Simulation summary

Formula & Symmetry & System & Theory & Remark & Result \\
\hline
(101) surface of α-cristobalite SiO$_{2}$ with a single-silanol density of 4.9 nm⁻² & - & O atom (in C4H10GaO3; bonded to C and O) of the adsorbed product of the step O-GaEt2* + O3 → O-GaEt(CH2CH2-OOOH)* (earlier: GaEt3 binds at O-H and loses Et as C2H6), coverage 0.61 per nm² & r2SCAN ΔSCF on r2SCAN+rVV10 geometries & not checked against measurements; the product may have lower forms & initial-state part of the O 1s XPS chemical shift relative to oxygen bonded to one neighboring oxygen in O$_{3}$ vapor -1.26 eV \\
orthorhombic Hf0.5Zr0.5O2 between TiN(111) electrodes & - & Zr atom (bonded to 4 O at 2.20 to 2.29 Å and 1 N at 2.27 Å; bonded to the added N; 2.4 Å into the orthorhombic Hf0.5Zr0.5O2 from the electrode's outer plane that the polarization points towards) at interstitial N (1.4 Å outside the electrode's outer plane that the polarization points towards) in a stack & r2SCAN ΔSCF & atoms' shifts narrowly missed their lab check; one small model of the interface; the stack's own moments are left out; a final state screened by an electron from the metal, up to 1 eV under the poorly screened one; the oxide's binding energies are probably too high & Zr 3d binding-energy shift from gaseous ZrF$_{4}$ (Fermi-level reference for the solid, vacuum-level reference for the gas) -11.02 eV \\
copper(I) oxide & Pn$\bar{3}$m, No. 224 & Cu-site Mg next to Cu-site Mg, charge +2, atom: Mg with 4 O at 2.00 to 2.03 Å, part of the defect & r2SCAN & - & QTAIM atomic charge of Mg in the ground state 1.67 e \\
gaseous W(CO)4(thf)⁻ & - & doublet, anion of: tetracarbonyl(tetrahydrofuran)tungsten & ωB97X-D3(BJ) & - & zero-point energy E$_{ZP}$ 4.131 eV \\
palladium & Fm$\bar{3}$m, No. 225 & Ar interstitial, another low site, Ar next to 6 Pd, host Pd displaced off the lattice sites, 1.38 Å from the nearest ideal Pd site & RPBE on rescaled r2SCAN geometries & not checked against measurements; run without spin, though r2SCAN would give the crystal moments; the small cell strains the interstitial, raising its energy & energy relative to r2SCAN's most stable site (Ar next to 13 Pd, host Pd displaced off the lattice sites), without zero-point energy 0.26 eV \\
a-In–Ga–Zn–O with cation ratio In:Ga:Zn = 5:1:6 & - & O atom (neighbours Ga at 1.85 Å (which has 4 O), Zn at 2.10 Å (4 O), Zn at 2.11 Å (4 O), In at 2.48 Å (6 O); 1.64 Å from the defect) at an O vacancy (charge +2; the missing O was bonded to 1 In, 1 Ga and 2 Zn; nearest metals Zn at 1.9 Å, Zn at 2.2 Å, Ga at 2.4 Å, In at 2.6 Å and Zn at 3.1 Å) & r2SCAN with half a core hole & such values missed their lab check; a learned potential made the glass & O K-edge XANES onset shift (same atom, with defect minus without) -0.49 eV; O K-edge XAS centroid shift vs. the same atom in the defect-free structure -0.45 eV \\
terbium-doped tetragonal Hf$_{0.5}$Zr$_{0.5}$O$_{2}$ (space group P42/nmc) with Tb on 18.8% of its cation sites and compensating vacancies on 4.69% of its O sites & - & stress-free, one quasi-random Hf13Zr13Tb6O61 cell & HSE06 on r2SCAN+rVV10 geometries & not checked against measurements; the polar phase is strongly distorted; a more distorted form of the stress-free polar phase is lower; the tetragonal cell is distorted, and is tetragonal only on average; nearer to cubic than to tetragonal; 4f levels left out & HOMO offset relative to the polar orthorhombic Pca2_1 phase, with levels aligned at the anions -0.02 eV; conduction band edge relative to that of the polar Pca21 phase, with levels aligned at the anions 0.24 eV \\
a-In–Ga–Zn–O with cation ratio In:Ga:Zn = 2:1:3 & - & H atom (neighbours In at 1.92 Å (which has 5 O), In at 2.03 Å (5 O); nearest O at 2.63 and 2.64 Å) at an O vacancy holding two H (charge +2; as one H on metal and a hydroxyl; the missing O was bonded to 3 In and 1 Zn; nearest metals In at 2.1 Å, In at 2.1 Å, Zn at 2.5 Å, In at 2.6 Å and Zn at 3.2 Å) & HSE06 on r2SCAN geometries & such values missed their lab check, which had only other elements; a learned potential made the glass & ²H quadrupole coupling constant C_Q 0.058 MHz; η (EFG) 0.02 \\
orthorhombic yttrium fluoride & Pnma, No. 62 & P interstitial, with the pure elements as reservoirs & HSE06 & a lower state may be missing; not checked against measurements & defect formation energy of the -3 charge state for E$_{F}$ at the valence band edge 27.92 eV; defect formation energy of the -4 charge state for E$_{F}$ at the valence band edge 37.72 eV; defect formation energy of the -5 charge state for E$_{F}$ at the valence band edge 47.73 eV \\
CO on fluorinated α-Al$_{2}$O$_{3}$(0001), terminal F density 5.1 nm⁻², bridging F density 5.1 nm⁻² & - & coverage 0.73 per nm², intact & r2SCAN+rVV10 & - & shortest bond from adsorbate C to surface Al 2.25 angstrom; largest change in carbon-oxygen bond length on adsorption -0.008 angstrom \\
reconstructed NH$_{2}$,NH-terminated amorphous Si$_{3}$N$_{4}$ after addition of HCl at 0.9 per nm² & - & recoil ejection of SiCl from the surface, kick along the outward normal to the group SiCl as a whole, which has 3 Si-N bonds to the surface and whose Si lies 2.31 Å below the highest atom, 1.16 nm² cell at 0 K, one trajectory after a recoil of 31.97 eV & r2SCAN molecular dynamics & a learned potential made the glass & ΔE$_{pot}$ at 5.5 fs 2.55 eV; ΔE$_{pot}$ at 11.09 fs 6.45 eV; ΔE$_{pot}$ at 16.8 fs 9.03 eV; ΔE$_{pot}$ at 23.55 fs 10.79 eV; ΔE$_{pot}$ at 30.45 fs 12.26 eV; ΔE$_{pot}$ at 37.57 fs 13.82 eV \\
A-type lanthana & - & La-site Ti, net spin 1 μB at charge 0 and 0 μB at charge -1, in a metastable form at charge -1 & HISS & a lower electronic state was found; such values missed their lab check & structural relaxation energy of the q = 0 state from the atomic positions of the q = -1 state 1.17 eV; S$_{HR}$ in charge state 0, from the geometry of charge state -1 34; ħΩ (charge 0, 0/-1 configuration coordinate) 30 meV; ħΩ (charge -1, 0/-1 configuration coordinate) 28 meV \\
aqueous cleavage of the B-O bond of BF$_{2}$-OSi(OH)$_{3}$ (a cluster model of borosilicate glass) by HF with HCl & - & 3 further explicit waters, etchant at 1 mol/L, its parts already together, an alternative to the lowest path found, associative path & ωB97M-V/C-PCM//B3LYP-D4 & this method missed its lab check; rough, as a constrained structure stands in for a saddle & Gibbs free energy barrier at 25 °C (largest rise from the reactants or any preceding minimum) 63.1 kJ mol⁻¹ \\
Cl substitution for N at the (10$\bar{1}$2) TB in WC-type TaN & - & substituting for N 0.2 Å from the boundary plane, one solute atom per 0.69 nm² & r2SCAN & not checked against measurements & ΔE$_{seg}$ from a substitutional site in bulk TaN (negative = attractive) -2.58 eV \\
reaction AlH(EtCp)* → Al(EtCp)* + H* on Al/Ru-terminated RuAl(110) & - & - & harmonic transition-state theory on RPBE//rev-vdW-DF2 & no saddle, as the path falls straight to the products & common logarithm of the rate constant of the back reaction in s⁻¹ per site, at 300 °C and unit coverages 6.0 \\
nitrogen dangling bond with three Ga neighbours plus an added F atom, near the interface of an Al$_{2}$SiO$_{5}$ on GaN(0001) stack & - & 1.2 Å into the GaN from interface 2, the N face, (000-1), of GaN against Al2SiO5 & HSE06 & one site in one model; a lower structure may be missing; the passivant doesn't stay bonded at the defect; the defect moves or rebonds away from this site; its depth differs with its charge; this method missed its lab check & energy of the 0/-1 transition level relative to the valence-band edge of GaN 0.30 eV; energy of the -1/-2 transition level relative to the valence-band edge of GaN 1.88 eV \\